DFT results

Task: estimate the PBE result for 1T-TiLiS2.
Answer: electronic DOS in a window of about ±0.2 eV centered on the Fermi energy 0.493 states/eV per atom and mean carrier speed at the Fermi energy 3.834 10⁵ m/s

Task: estimate the r2SCAN result for ordered CdS0.75Te0.25 (P3m1).
Answer: theoretical VBM–CBM gap 0.27 eV